compound; symmetry; case; method; remark; result
hydroxylated α-cristobalite SiO₂(101) (single silanols, 4.9 OH/nm²); -; band of the antisymmetric C-H stretch of CH3 bonded to O (6 modes per cell) at the reacting site before the step O-Hf(OMe)3* + H2S → O-Hf(OMe)2(SH)* + MeOH (earlier: Hf(OMe)4 monomer binds at O-H and loses OMe as MeOH), cell area 1.6 nm²; r2SCAN+rVV10; such values missed their lab check in r2SCAN+rVV10; "intensity-weighted mean harmonic frequency 3063 1/cm; Morse estimate of the anharmonic vibrational wave number 2931 1/cm; harmonic wavenumber with deuterium substituted for hydrogen 2272 1/cm"
β-Si₃N₄(10-10) with 4.5 NH₂/nm² and 4.5 NH/nm²; -; band of the rock of NH2 bonded to Si (2 modes per cell) at the reacting site before the step N-H* + SiMe3(NMe2) → N-SiMe3* + HNMe2, cell area 1.3 nm²; DFT-PBEsol; such values missed their lab check in r2SCAN+rVV10; intensity-weighted mean harmonic frequency 922 1/cm
bare Mo(110); -; "band of the skeletal bend at N bonded to two C and two Mo (mixed with the Mo-N stretch of N bonded to two C and two Mo; the lower in wavenumber of 2 such; one mode per cell) at the reacting site after the step NMe2* → MeN=CH2* + H* (earlier: NMe2 is adsorbed alone), 1.1 nm² cell"; r2SCAN+rVV10; "such values missed their lab check in r2SCAN+rVV10; the product may have lower forms"; "harmonic normal-mode frequency 390 1/cm; harmonic wavenumber with deuterium substituted for hydrogen 363 1/cm"
GaN(0001), with OH on three in four of the top Ga atoms and H2O on the rest; -; "band of the Ga-O stretch of OH bonded to Ga (mixed with the torsion of OH bonded to Ga; 10 modes per cell), 1.0 nm² cell"; rev-vdW-DF2; the slab has an unscreened polarization field; intensity-weighted mean harmonic frequency 574 1/cm
B3 AlAs; -; C on the As site paired with O on the As site (C_As–O_As), charge 0, Cs symmetry, local vibrational mode: the 3rd highest of 12 found about its light atoms, mainly a stretch of Al-C; RPBE at r2SCAN's lattice; further local modes may be missing; ω_harm (64-site cell, 1 k-point) 578 1/cm
pristine Ru(0001); -; band of the antisymmetric W-F stretch of F bonded to W (one mode per cell) at the reacting site after the step WF5* → WF4* + F* (earlier: WF6 dissociates at its bond to F), cell area 1.0 nm²; rev-vdW-DF2; "such values missed their lab check in r2SCAN+rVV10; the product may have lower forms"; harmonic normal-mode frequency 648 1/cm
zincblende GaAs; F-43m, cubic; Si on the Ga site paired with the Ga vacancy (Si_Ga–V_Ga), charge 0, Cs symmetry, local vibrational mode: the 3rd highest of 3; HSE06 at r2SCAN's lattice; the ground state's spin is unsure; ω_harm (64-site cell, 1 k-point) 364 1/cm
H-saturated Si(100)-2×1 (two H per dimer, one on each Si); -; band of the antisymmetric Mo-O stretch of O bonded to Mo (one mode per cell) at the reacting site after the step Si-H* + MoO2Cl2 → Si-MoO2Cl* + HCl, cell area 1.2 nm²; DFT-PBEsol; "another conformer than in r2SCAN+rVV10; the product may have lower forms"; harmonic normal-mode frequency 964 1/cm